compound & symmetry & functional & remark & highest-frequency Γ mode without LO–TO splitting [1/cm] \\
\hline
MgBaSe$_2$ & R3m & DFT (PBEsol) & without LO-TO splitting & 257 \\